DFT results

monoclinic HfO2(001) on amorphous SiO2, Hf atom (bonded to 6 O at 2.04 to 2.37 Å; 2.1 Å from the defect's centre; 1.5 Å into the monoclinic HfO2 from the interface) at an O vacancy (charge -2; 3.4 Å into the monoclinic HfO2 from the interface) in a stack | HSE06 ΔSCF (remark: atoms' shifts narrowly missed their lab check; one small model of the interface; the frozen core made Hf's shifts 21% too large in test molecules) | core-level Hf 4f binding-energy shift (relative to the same atom without the defect) -2.09 eV